First-principles data

r²SCAN-D4//ωB97X-D3(BJ) gives the gas-phase dissociation CoH(cod) → Co(cod) + H (cod: 1,5-cyclooctadiene) (remark: not checked against measurements; a ground state's spin is unsure) a BDE at 0 K of 2.50 eV.